{"formula": "PdSiS", "sg": "Pca2_1", "xc": "SOGGA", "compression modulus [GPa]": 145}
{"formula": "LaGaAsBi", "sg": "C222_1", "xc": "PET-MAD-S 1.6 (machine-learned potential)", "compression modulus [GPa]": 60}
{"formula": "Rb2CaSe2O8", "sg": "R-3m", "case": "on the lattice of Rb2PbSe2O8", "xc": "r2SCAN meta-GGA", "compression modulus [GPa]": 34}
{"formula": "Hf4Ag3PdCu4", "sg": "Cmmm", "xc": "PET-MAD-S 1.6 (machine-learned potential)", "compression modulus [GPa]": 127}
{"formula": "MgZn3Hg2S6", "sg": "P1", "xc": "HSE06 hybrid DFT", "compression modulus [GPa]": 66}
{"formula": "Au2Se", "sg": "Pn-3m", "xc": "PET-OMAD-S (machine-learned potential)", "compression modulus [GPa]": 70}
{"formula": "Rb2CdPb", "sg": "Cmcm", "case": "at the lattice parameters of Cs2CdPb", "xc": "r2SCAN meta-GGA", "compression modulus [GPa]": 7}
{"formula": "BaTaIrO6", "sg": "P312", "xc": "DFT (PBEsol)", "compression modulus [GPa]": 96}